AgHg2InSe2S2 (Cm) by GGA-PBEsol -> bulk modulus K 49 GPa
Cs2CaMgBi2 intermetallic (P-4m2, tetragonal) by r2SCAN meta-GGA -> lattice parameter along the a axis 5.264 angstrom, lattice constant c 9.097 angstrom, ρ 4.929 g cm⁻³, mean nearest-neighbour (NN) spacing 3.436 angstrom
barium strontium platinum silicide (BaSrPtSi) (R3m, rhombohedral) by DFT-LDA -> formation energy from the elements -0.73 eV/atom
Li2TlNO4 (I-42m, tetragonal) by GGA-PBEsol -> frequency of the lowest Γ-point optical mode (negative values denote imaginary frequencies) 59.87 cm⁻¹, mean high-frequency relative permittivity 4.193, n_avg (long-wavelength limit, mean over directions) 2.048, optical birefringence (extraordinary minus ordinary) 0.006